First-principles data

We ran transition-state theory on ωB97M-V//r²SCAN+rVV10 on HfI4 adsorbed on amorphous HfO₂ with 6.7 OH/nm² (1.19 nm² periodic slab model) (remark: not checked against measurements; one patch of a glass that a learned potential made) and found that its Arrhenius activation energy of molecular desorption (250 °C) is 3.13 eV, its log10 of the rate constant of molecular desorption in s⁻¹ (150 °C) is -19.0, its log10 of the rate constant of molecular desorption in s⁻¹ (250 °C) is -11.9, its log10 of the rate constant of molecular desorption in s⁻¹ (350 °C) is -7.1 and its log10 of the rate constant of molecular desorption in s⁻¹ (450 °C) is -3.6.